Calculated properties

| Compound | Symmetry | System | Theory | Remark | E_surf [J/m²] | experimental value |
|---|---|---|---|---|---|---|
| In4N3As | P3m1 | (11-20) surface, 7.3 Å film | PBEsol+D3(BJ) | doubtful: it includes the strain energy of another functional's geometry | 1.11 | - |
| orthorhombic TiNb5Mo6(001) slab | No. 71 | 13.5 Å thick film | PBEsol | - | 2.77 | - |
| cubic In (indium) | No. 213 | (001) face, 8.1 Å thick film | SevenNet-l3i5 (machine-learned potential) | - | 0.27 | In (I4/mmm): mean surface energy 0.63 J/m² (generally measured just below melting point) |
| Ba2AgCu | P21/m | (010) surface, 9.3 Å film | r²SCAN+rVV10 | - | 0.60 | - |